Computed values

Ag3Au3Ge10P12 (space group C2) / derived from AMSET without the carriers' screening of phonons (r²SCAN's bands fitted to HSE06's, with spin-orbit coupling), and from the phonons' Boltzmann equation (r²SCAN+rVV10) / peak figure of merit with electrons at 900 K for the lattice scaled from 300 K 4.20
TlCuO (space group I4/m) / derived from AMSET without the carriers' screening of phonons (r²SCAN's bands fitted to HSE06's, with spin-orbit coupling), and from the phonons' Boltzmann equation (r²SCAN+U) / peak figure of merit with electrons at 900 K for the lattice scaled from 300 K 1.03